Simulation summary

formula	symmetry	theory	volume per atom [Å3/atom]
PbCdAsSb	Cc	SevenNet-0 (machine-learned potential)	34.8